Calculated properties

formula	space group	case	theory	remark	result
Ru2Al3	No. 139	Cu diffusing by the vacancy mechanism, on Al's site, paired with a vacancy of Al	r2SCAN	-	net atomic charge of Cu from Bader analysis, lowest-energy state -0.62 e; μ(Cu) in the lowest-energy state 0.02 μB; ground-state relaxation volume -9.1 Å3; d_min(Cu-Al) in the lowest-energy configuration 2.52 Å; d_min(Cu-Ru) in the lowest-energy configuration 2.57 Å
Cu(111) (clean surface)	-	surface Cu atom (bonded to 9 Cu, and to Cl of the adsorbate; level with the adsorbate-free surface's top heavy atom; one of 6 alike) beside the adsorbed product of the step WCl4* → WCl3* + Cl* (earlier: WCl5 dissociates at its bond to Cl), coverage 1.14 per nm²	r²SCAN on r²SCAN+rVV10 geometries	the product may have lower forms	ground-state Bader charge of Cu 0.15 e; final-state partial charge on Cu from Bader analysis, including the charge of the core hole 0.65 e; range of initial-state Cu 2p3/2 core-level shifts among like atoms (max − min) 0.07 eV
cuprous oxide	No. 224	pair made of Cl substituting for O and interstitial H (Cl_O–H_i), charge -2	r2SCAN	-	net Bader charge of one copper atom located 1.1 Å from the centre of the defect 0.53 e; net Bader charge of one copper atom located 1.5 Å from the centre of the defect 0.46 e; net Bader charge of one oxygen atom located 2.2 Å from the centre of the defect -1.12 e; q_Bader(Cu) for one atom 2.8 Å from the defect center (lower of 2 distinct values at this distance) 0.29 e; net Bader charge of one copper atom located 2.8 Å from the center of the defect, for the higher-valued of 2 kinds of site there 0.58 e; q_Bader(Cu) for one atom 2.9 Å from the defect center (lower of 2 distinct values at this distance) 0.29 e
dinickel silicide	No. 62	Cu substituting for Si (Cu_Si)	r2SCAN	-	QTAIM atomic charge q(Cu) 0.02 e; μ(Cu) 0 μB; Ω_rel 0.2 Å3; closest Cu-Ni contact 2.37 Å; closest Cu-Si contact 2.94 Å